| Compound | Method | Remark | Rate per path of exchange with a surface atom (25 °C) [s⁻¹] | Rate per path of exchange with a surface atom (100 °C) [s⁻¹] | Rate per path of exchange with a surface atom (250 °C) [s⁻¹] | Rate per path of exchange with a surface atom (400 °C) [s⁻¹] |
|---|---|---|---|---|---|---|
| single cobalt adatom on Ta(110) whose surface layer is a quarter Cr | transition-state theory on PBEsol | not checked against measurements; functionals disagree on its spin; the added element's arrangement is assumed; the prefactor is assumed, and may be tenfold off | 9.4e+06 | 1.2e+08 | 2.1e+09 | 1e+10 |